DFT results

Q: What does DFT (PBEsol) give for the (110) facet of Ir5CuAl4 (space group P4/mmm) (film 8.4 angstroms in thickness)?
A: The surface energy σ is 2.39 J m-2.

Task: estimate the MACE-MPA-0 (machine-learned potential) result for the (100) facet of LaCuNiGe2 (space group P4/nmm) (film 6.3 angstroms in thickness).
Answer: surface energy σ 1.15 J m-2

Q: What does PET-MAD-S 1.6 (machine-learned potential) give for the (100) facet of RbLiCl2 (space group P4/nmm) (film 11.8 angstroms in thickness)?
A: The surface energy σ is 0.22 J m-2.

Task: estimate the GAM result for the (100) facet of BeHg2Te3 (space group Cmc2_1) (film 19.6 angstroms in thickness) (remark: doubtful: it includes the strain energy of another functional's geometry).
Answer: surface energy σ 0.07 J m-2

Task: estimate the DFT (PBEsol) result for the (001) surface of YGe (space group I41/amd) (16.0 Å film).
Answer: surface energy σ 1.03 J m-2

Task: estimate the DFT (LDA) result for the (100) facet of Zr2InAl (space group I-4m2) (film 4.1 angstroms in thickness) (remark: doubtful: it includes the strain energy of another functional's geometry).
Answer: surface energy σ 1.73 J m-2

Task: estimate the DFT (PBEsol) result for the (110) facet of β-cristobalite-type GeO2 (space group I-42d) (film 5.4 angstroms in thickness).
Answer: surface energy σ 1.51 J m-2

Task: estimate the r2SCAN+SOC result for the (100) facet of Zr2Rh2Ag (space group P4/mbm) (film 7.5 angstroms in thickness).
Answer: surface energy σ 1.95 J m-2

Task: estimate the vdW-DF-cx result for the (100) facet of Ga5Al7 (space group C2/m) (film 13.1 angstroms in thickness) (remark: doubtful: it includes the strain energy of another functional's geometry).
Answer: surface energy σ 0.84 J m-2

Task: estimate the DFT (PBEsol) result for the (100) facet of NbW2Mo3 (space group Cmmm) (film 9.0 angstroms in thickness).
Answer: surface energy σ 3.16 J m-2

Task: estimate the rev-vdW-DF2 result for the (110) surface of Ta4Mo5 (space group I4/mmm) (13.6 Å film) (remark: doubtful: it includes the strain energy of another functional's geometry).
Answer: surface energy σ 2.98 J m-2

Q: What does DFT (PBEsol) give for the (110) facet of Fr2ScAgCl6 (space group Fm-3m) (film 11.0 angstroms in thickness)?
A: The surface energy σ is 0.20 J m-2.

Task: estimate the hybrid DFT (HSE06) result for the (110) surface of Nb5WMn4 (space group P4/mmm) (8.7 Å film) (remark: doubtful: it includes the strain energy of another functional's geometry).
Answer: surface energy σ 1.78 J m-2

Q: What does hybrid DFT (HSE06) give for the (010) facet of AgCdInSe3 (space group Cm) (film 6.4 angstroms in thickness)?
A: The surface energy σ is 0.32 J m-2.

Task: estimate the SevenNet-l3i5 (machine-learned potential) result for the (110) facet of MnFe4PtNi4 (space group P4mm) (film 7.2 angstroms in thickness).
Answer: surface energy σ 2.02 J m-2

Task: estimate the MACE-MPA-0 (machine-learned potential) result for the (11-20) surface of FeCo4Ni3 (space group R3m) (4.9 Å film).
Answer: surface energy σ 2.45 J m-2

Task: estimate the DFT (LDA) result for the (100) surface of TiRh5Zn2 (space group I4/mmm) (3.9 Å film) (remark: doubtful: it includes the strain energy of another functional's geometry).
Answer: surface energy σ 2.78 J m-2

Task: estimate the MACE-MPA-0 (machine-learned potential) result for the (110) facet of RhCo2Ni2Al5 (space group P4/mmm) (film 8.1 angstroms in thickness).
Answer: surface energy σ 1.81 J m-2

Q: What does rVV10 give for the (110) facet of MgZrPd2 (space group Fm-3m) (film 11.4 angstroms in thickness) (remark: doubtful: it includes the strain energy of another functional's geometry)?
A: The surface energy σ is 1.50 J m-2.

Task: estimate the hybrid DFT (HSE06) result for the (010) facet of BeCdHgTe3 (space group Cm) (film 6.5 angstroms in thickness).
Answer: surface energy σ 0.22 J m-2

Task: estimate the SOGGA result for the (001) surface of Co5Ga6 (space group Immm) (12.0 Å film) (remark: doubtful: it includes the strain energy of another functional's geometry).
Answer: surface energy σ 1.83 J m-2

Task: estimate the HSE12 result for the (100) facet of Hg3Zn2Te5 (space group Imm2) (film 6.7 angstroms in thickness) (remark: doubtful: it includes the strain energy of another functional's geometry).
Answer: surface energy σ 0.20 J m-2

Task: estimate the hybrid DFT (HSE06) result for the (100) facet of SrPtAgGa2 (space group P4/nmm) (film 8.8 angstroms in thickness) (remark: doubtful: it includes the strain energy of another functional's geometry).
Answer: surface energy σ 0.91 J m-2

Q: What does r2SCAN+SOC give for the (100) facet of Nb2Ti3C5 (space group C2/m) (film 17.8 angstroms in thickness)?
A: The surface energy σ is 3.85 J m-2.

Task: estimate the WC result for the (110) facet of Fe4Co3PtNi2 (space group P4mm) (film 8.0 angstroms in thickness) (remark: doubtful: it includes the strain energy of another functional's geometry).
Answer: surface energy σ 2.53 J m-2

Task: estimate the MEAM (force field) result for the (11-20) facet of Mn2Fe5Co (space group R3m) (film 3.6 angstroms in thickness).
Answer: surface energy σ 2.13 J m-2

Q: What does DFT (PBEsol) give for the (10-10) facet of HgZnO2 (space group R-3m) (film 5.5 angstroms in thickness)?
A: The surface energy σ is 0.56 J m-2.

Task: estimate the hybrid DFT (HSE06) result for the (010) facet of NbRu2NiAl2 (space group Amm2) (film 6.3 angstroms in thickness) (remark: doubtful: it includes the strain energy of another functional's geometry).
Answer: surface energy σ 2.27 J m-2

Task: estimate the vdW-DF3-opt1 result for the (0001) surface of Mn (space group P63/mmc) (5.9 Å film).
Answer: surface energy σ 3.17 J m-2

Q: What does WC give for the (010) facet of CdZn4S2Te3 (space group Cm) (film 6.2 angstroms in thickness) (remark: doubtful: it includes the strain energy of another functional's geometry)?
A: The surface energy σ is 0.42 J m-2.

Task: estimate the hybrid DFT (HSE06) result for the (110) facet of RuNi4 (space group I4/m) (film 4.0 angstroms in thickness) (remark: doubtful: it includes the strain energy of another functional's geometry).
Answer: surface energy σ 2.50 J m-2

Task: estimate the r2SCAN+D3(BJ) result for the (0001) surface of Li2ZnSi (space group P63/mmc) (12.2 Å film) (remark: doubtful: it includes the strain energy of another functional's geometry).
Answer: surface energy σ 0.60 J m-2